| Compound | Case | Method | Remark | Reaction barrier with respect to the adsorbed initial state [eV] | Transition state energy ETS referenced to the non-interacting reactants [eV] | Reverse activation barrier Ea,r with respect to the adsorbed products [eV] | Overall energy barrier including desorption (largest rise from any state to a subsequent one) [eV] |
|---|---|---|---|---|---|---|---|
| α-cristobalite SiO2(101) surface with 4.9 single silanol groups/nm² | reaction O-AlMe(OiPr)* + H2 → O-AlH(OiPr)* + CH4 (co-reactant's ligand exchange; following O-H* + AlMe2(OiPr) → O-AlMe(OiPr)* + CH4; the grafted Al is bonded to one O and one OH of the surface), 1.63 nm² cell | rev-vdW-DF2//r2SCAN+rVV10 | r2SCAN+rVV10 missed its lab check on barriers | 1.92 | 1.86 | 2.18 | 1.92 |